Simulation summary

Crystal, Case, Theory, Remark, Result
acid dissociation [Hf(HO2)(OH)3(H2O)2] ⇌ [Hf(O2)(OH)3(H2O)2]⁻ + H⁺ in water, "ligand, in any protonation state: peroxide", ωB97M-V/SMD//B3LYP-D4 with 12 explicit outer waters, this method missed its lab check; the method's mean absolute error on like measurements is 1.6 log units, "pK_a at 25 °C 5.9; standard free energy of reaction (ΔG°_r, 25 °C) 33.6 kJ mol⁻¹"
acid dissociation [VOF(OH)2] ⇌ [VO2F(OH)]⁻ + H⁺ in water, -, ωB97M-V/SMD//B3LYP-D4 with 12 explicit outer waters, this method missed its lab check; the method's mean absolute error on like measurements is 1.6 log units; a species often fell apart among outer waters, "pK_a at 25 °C 0.2; standard free energy of reaction (ΔG°_r, 25 °C) 1.1 kJ mol⁻¹"
loss of H⁺ from [AlCl(H2O)5]²⁺ to form [AlCl(OH)(H2O)4]⁺ in aqueous solution, -, ωB97M-V/C-PCM//B3LYP-D4 with no outer waters and a literature proton hydration energy, the same calculation in ωB97M-V/SMD missed its lab check, pK_a at 25 °C -5.8
aqueous equilibrium [Zr(OH)(H2O)6]³⁺ + H2O ⇌ [Zr(OH)2(H2O)6]²⁺ + H⁺, -, ωB97M-V/C-PCM//B3LYP-D4 with no outer waters and a literature proton hydration energy, the same calculation in ωB97M-V/SMD missed its lab check, pK_a at 25 °C -12.3
acid dissociation [Al(C6H5O7)(H2O)3] ⇌ [Al(C6H5O7)(OH)(H2O)2]⁻ + H⁺ in water, "ligand, in any protonation state: citrate", ωB97M-V/SMD//B3LYP-D4 with no outer waters and a literature proton hydration energy, this method missed its lab check; the method's mean absolute error on like measurements is 4.1 log units, "pK_a at 25 °C 2.7; standard free energy of reaction (ΔG°_r, 25 °C) 15.5 kJ mol⁻¹"
loss of H⁺ from [Ni(NH3)3(H2O)3]²⁺ to form [Ni(NH3)3(OH)(H2O)2]⁺ in aqueous solution, -, ωB97M-V/SMD//B3LYP-D4 with no outer waters and a literature proton hydration energy, this method missed its lab check; the method's mean absolute error on like measurements is 4.1 log units, "pK_a at 25 °C 12.6; standard free energy of reaction (ΔG°_r, 25 °C) 71.7 kJ mol⁻¹"
loss of H⁺ from [WO2(O2)(OH)]⁻ to give [WO3(O2)]²⁻ in aqueous solution, "ligand, in any protonation state: peroxide", r2SCAN-D4/SMD//B3LYP-D4 with no outer waters and a literature proton hydration energy, the same calculation in ωB97M-V/SMD missed its lab check; the method's mean absolute error on like measurements is 4.0 log units, pK_a at 25 °C 11.3
[MoO2F2(H2O)2] = [MoO2F2(OH)]⁻ + H2O + H⁺ in water, -, r2SCAN-D4/SMD//B3LYP-D4 with no outer waters and a literature proton hydration energy, the same calculation in ωB97M-V/SMD missed its lab check; the method's mean absolute error on like measurements is 4.0 log units, pK_a at 25 °C 1.2
aqueous hydrolysis step [SbF3(OH)]⁻ + H2O → [SbF3(OH)2]²⁻ + H⁺, -, ωB97M-V/C-PCM//B3LYP-D4 with no outer waters and a literature proton hydration energy, the same calculation in ωB97M-V/SMD missed its lab check, pK_a at 25 °C 18.9
loss of H⁺ from [TeOF3(OH)2]⁻ to give [TeO2F3(OH)]²⁻ in aqueous solution, -, ωB97M-V/SMD//B3LYP-D4 with 12 explicit outer waters plus a DLPNO-CCSD(T) correction found without them, the same calculation in ωB97M-V/SMD missed its lab check; the method's mean absolute error on like measurements is 1.9 log units, pK_a at 25 °C 6.7
reaction [Ti(OH)(H2O)5]³⁺ ⇌ [TiO(H2O)5]²⁺ + H⁺ in aqueous solution, -, ωB97M-V/SMD//B3LYP-D4 with 12 explicit outer waters plus a DLPNO-CCSD(T) correction found without them, the same calculation in ωB97M-V/SMD missed its lab check; the method's mean absolute error on like measurements is 1.9 log units, pK_a at 25 °C -9.6
loss of H⁺ from [Pd(C6H5N3)(H2O)3]²⁺ to form [Pd(C6H4N3)(H2O)3]⁺ in aqueous solution, "ligand, in any protonation state: benzotriazole", ωB97M-V/SMD//B3LYP-D4 with 12 explicit outer waters plus a DLPNO-CCSD(T) correction found without them, the same calculation in ωB97M-V/SMD missed its lab check; the method's mean absolute error on like measurements is 1.9 log units, pK_a at 25 °C 2.8
the aqueous equilibrium [NbOCl2(OH)(H2O)2] ⇌ [NbOCl2(OH)2(H2O)]⁻ + H⁺, -, ωB97M-V/C-PCM//B3LYP-D4 with no outer waters and a literature proton hydration energy, the same calculation in ωB97M-V/SMD missed its lab check, pK_a at 25 °C -1.5
the aqueous equilibrium [Pd(OH)3(H2O)]⁻ ⇌ [Pd(OH)4]²⁻ + H⁺, -, ωB97M-V/SMD//B3LYP-D4 with 12 explicit outer waters, this method missed its lab check; the method's mean absolute error on like measurements is 1.6 log units, "pK_a at 25 °C 11.6; standard free energy of reaction (ΔG°_r, 25 °C) 66.2 kJ mol⁻¹"
acid dissociation [WO(C6H6O7)(OH)2] ⇌ [WO2(C6H6O7)(OH)]⁻ + H⁺ in water, "ligand, in any protonation state: citrate", PBE0-D3(BJ)/SMD//B3LYP-D4 with no outer waters and a literature proton hydration energy, the same calculation in ωB97M-V/SMD missed its lab check; the method's mean absolute error on like measurements is 4.1 log units, pK_a at 25 °C 1.1
the aqueous equilibrium [Ni(NH3)2(H2O)4]²⁺ ⇌ [Ni(NH3)2(OH)(H2O)3]⁺ + H⁺, -, ωB97M-V/SMD//B3LYP-D4 with 12 explicit outer waters, this method missed its lab check; the method's mean absolute error on like measurements is 1.6 log units, "pK_a at 25 °C 8.5; standard free energy of reaction (ΔG°_r, 25 °C) 48.7 kJ mol⁻¹"